MgCuAs (I-4c2), temperature: 600, bands: hse06, doping: 21; Boltzmann transport with scattering in proportion to the density of states (r2SCAN's bands fitted to HSE06's, with spin-orbit coupling); n-type Seebeck coefficient S (n = 10²¹ cm⁻³, T = 600 K, τ⁻¹ ∝ DOS) -20 μV/K; thermoelectric power for 10²¹ holes/cm³ at 600 K assuming a relaxation time inversely proportional to the density of states 72 μV/K
realgar (As4S4); Boltzmann transport with scattering in proportion to the density of states (r2SCAN's bands fitted to HSE06's, with spin-orbit coupling); n-type Seebeck coefficient S (n = 10²¹ cm⁻³, T = 600 K, τ⁻¹ ∝ DOS) -42 μV/K; thermoelectric power for 10²¹ holes/cm³ at 600 K assuming a relaxation time inversely proportional to the density of states 35 μV/K
AgP2 (P21/c), temperature: 600, bands: hse06, doping: 21; Boltzmann transport with scattering in proportion to the density of states (r2SCAN's bands fitted to HSE06's, with spin-orbit coupling); n-type Seebeck coefficient S (n = 10²¹ cm⁻³, T = 600 K, τ⁻¹ ∝ DOS) 7 μV/K; thermoelectric power for 10²¹ holes/cm³ at 600 K assuming a relaxation time inversely proportional to the density of states 6 μV/K
Ca2ReAgH6 (Fm-3m), temperature: 600, bands: hse06, doping: 21; Boltzmann transport with scattering in proportion to the density of states (r2SCAN's bands fitted to HSE06's, with spin-orbit coupling); n-type Seebeck coefficient S (n = 10²¹ cm⁻³, T = 600 K, τ⁻¹ ∝ DOS) -56 μV/K; thermoelectric power for 10²¹ holes/cm³ at 600 K assuming a relaxation time inversely proportional to the density of states 170 μV/K
SrO2 (C2/c); Boltzmann transport with scattering in proportion to the density of states (r2SCAN's bands fitted to HSE06's, with spin-orbit coupling); n-type Seebeck coefficient S (n = 10²¹ cm⁻³, T = 600 K, τ⁻¹ ∝ DOS) -121 μV/K; thermoelectric power for 10²¹ holes/cm³ at 600 K assuming a relaxation time inversely proportional to the density of states 202 μV/K
As2S3 (P-3m1, #164), temperature: 600, bands: hse06, doping: 21; Boltzmann transport with scattering in proportion to the density of states (r2SCAN's bands fitted to HSE06's, with spin-orbit coupling); n-type Seebeck coefficient S (n = 10²¹ cm⁻³, T = 600 K, τ⁻¹ ∝ DOS) -17 μV/K; thermoelectric power for 10²¹ holes/cm³ at 600 K assuming a relaxation time inversely proportional to the density of states 101 μV/K
As4S3 (P213), temperature: 600, bands: hse06, doping: 21; Boltzmann transport with scattering in proportion to the density of states (r2SCAN's bands fitted to HSE06's, with spin-orbit coupling); n-type Seebeck coefficient S (n = 10²¹ cm⁻³, T = 600 K, τ⁻¹ ∝ DOS) -85 μV/K; thermoelectric power for 10²¹ holes/cm³ at 600 K assuming a relaxation time inversely proportional to the density of states 140 μV/K
Zn2Ni3O8 (C2/m, #12); Boltzmann transport with scattering in proportion to the density of states (r2SCAN's bands fitted to HSE06's, with spin-orbit coupling); n-type Seebeck coefficient S (n = 10²¹ cm⁻³, T = 600 K, τ⁻¹ ∝ DOS) -81 μV/K; thermoelectric power for 10²¹ holes/cm³ at 600 K assuming a relaxation time inversely proportional to the density of states 177 μV/K
PdO2 (Pnnm), temperature: 600, bands: hse06, doping: 21; Boltzmann transport with scattering in proportion to the density of states (r2SCAN's bands fitted to HSE06's, with spin-orbit coupling); n-type Seebeck coefficient S (n = 10²¹ cm⁻³, T = 600 K, τ⁻¹ ∝ DOS) -126 μV/K; thermoelectric power for 10²¹ holes/cm³ at 600 K assuming a relaxation time inversely proportional to the density of states 90 μV/K
IrPTe (P2_13, #198), temperature: 600, bands: hse06, doping: 21; Boltzmann transport with scattering in proportion to the density of states (r2SCAN's bands fitted to HSE06's, with spin-orbit coupling); n-type Seebeck coefficient S (n = 10²¹ cm⁻³, T = 600 K, τ⁻¹ ∝ DOS) -9 μV/K; thermoelectric power for 10²¹ holes/cm³ at 600 K assuming a relaxation time inversely proportional to the density of states 13 μV/K
CoGeTe (Pbca, #61), temperature: 600, doping: 21; scattering in proportion to the density of states in r2SCAN with spin-orbit coupling; n-type Seebeck coefficient S (n = 10²¹ cm⁻³, T = 600 K, τ⁻¹ ∝ DOS) -33 μV/K; thermoelectric power for 10²¹ holes/cm³ at 600 K assuming a relaxation time inversely proportional to the density of states 22 μV/K
pyrite-type PtAs2, temperature: 600, bands: hse06, doping: 21; Boltzmann transport with scattering in proportion to the density of states (r2SCAN's bands fitted to HSE06's, with spin-orbit coupling); n-type Seebeck coefficient S (n = 10²¹ cm⁻³, T = 600 K, τ⁻¹ ∝ DOS) 26 μV/K; thermoelectric power for 10²¹ holes/cm³ at 600 K assuming a relaxation time inversely proportional to the density of states 20 μV/K
HfO2 (R-3, #148), temperature: 600, bands: hse06, doping: 21; Boltzmann transport with scattering in proportion to the density of states (r2SCAN's bands fitted to HSE06's, with spin-orbit coupling); n-type Seebeck coefficient S (n = 10²¹ cm⁻³, T = 600 K, τ⁻¹ ∝ DOS) -243 μV/K; thermoelectric power for 10²¹ holes/cm³ at 600 K assuming a relaxation time inversely proportional to the density of states 204 μV/K
2H delafossite CuAlO2, temperature: 600, bands: hse06, doping: 21; Boltzmann transport with scattering in proportion to the density of states (r2SCAN's bands fitted to HSE06's, with spin-orbit coupling); n-type Seebeck coefficient S (n = 10²¹ cm⁻³, T = 600 K, τ⁻¹ ∝ DOS) -8 μV/K; thermoelectric power for 10²¹ holes/cm³ at 600 K assuming a relaxation time inversely proportional to the density of states 317 μV/K
löllingite (FeAs2); Boltzmann transport with scattering in proportion to the density of states (r2SCAN's bands fitted to HSE06's, with spin-orbit coupling); n-type Seebeck coefficient S (n = 10²¹ cm⁻³, T = 600 K, τ⁻¹ ∝ DOS) -61 μV/K; thermoelectric power for 10²¹ holes/cm³ at 600 K assuming a relaxation time inversely proportional to the density of states 12 μV/K
Li3P (Fm-3m, #225), temperature: 600, bands: hse06, doping: 21; Boltzmann transport with scattering in proportion to the density of states (r2SCAN's bands fitted to HSE06's, with spin-orbit coupling); n-type Seebeck coefficient S (n = 10²¹ cm⁻³, T = 600 K, τ⁻¹ ∝ DOS) -32 μV/K; thermoelectric power for 10²¹ holes/cm³ at 600 K assuming a relaxation time inversely proportional to the density of states 97 μV/K
P4Se3 (P2_1/m, #11); Boltzmann transport with scattering in proportion to the density of states (r2SCAN's bands fitted to HSE06's, with spin-orbit coupling); n-type Seebeck coefficient S (n = 10²¹ cm⁻³, T = 600 K, τ⁻¹ ∝ DOS) -59 μV/K; thermoelectric power for 10²¹ holes/cm³ at 600 K assuming a relaxation time inversely proportional to the density of states 110 μV/K
Cs2Te2 (Pbam, #55), temperature: 600, bands: hse06, doping: 21; Boltzmann transport with scattering in proportion to the density of states (r2SCAN's bands fitted to HSE06's, with spin-orbit coupling); n-type Seebeck coefficient S (n = 10²¹ cm⁻³, T = 600 K, τ⁻¹ ∝ DOS) -67 μV/K; thermoelectric power for 10²¹ holes/cm³ at 600 K assuming a relaxation time inversely proportional to the density of states 29 μV/K
CsTlCl2 (Fm-3m, #225), temperature: 600, bands: hse06, doping: 21; Boltzmann transport with scattering in proportion to the density of states (r2SCAN's bands fitted to HSE06's, with spin-orbit coupling); n-type Seebeck coefficient S (n = 10²¹ cm⁻³, T = 600 K, τ⁻¹ ∝ DOS) -51 μV/K; thermoelectric power for 10²¹ holes/cm³ at 600 K assuming a relaxation time inversely proportional to the density of states 183 μV/K
P2Se3 (P2_1/c, #14), temperature: 600, bands: hse06, doping: 21; Boltzmann transport with scattering in proportion to the density of states (r2SCAN's bands fitted to HSE06's, with spin-orbit coupling); n-type Seebeck coefficient S (n = 10²¹ cm⁻³, T = 600 K, τ⁻¹ ∝ DOS) -111 μV/K; thermoelectric power for 10²¹ holes/cm³ at 600 K assuming a relaxation time inversely proportional to the density of states 106 μV/K